Simulation summary

1. sapphire (Al2O3), hafnium at the aluminum position adjacent to hafnium at the aluminum position, charge -2, atom: Hf with 6 O at 2.02 to 2.29 Å, part of the defect: r²SCAN ΔSCF (remark: such values missed their lab check, which had only other elements; the frozen core may make Hf's shifts 10 to 20% too large) initial-state term of ΔE_B(Hf 4f) (reference: Hf on the Al site, defect charge +1) -4.14 eV